We ran r2SCAN+rVV10 on CuMg2GaTe4 in I-42m and found that its shear modulus is 18 GPa and its Young's modulus is 47 GPa.
When Ca₄Se₃ in R3̄m is calculated with r²SCAN, the shear modulus is 25 GPa and the Young's modulus is 61 GPa.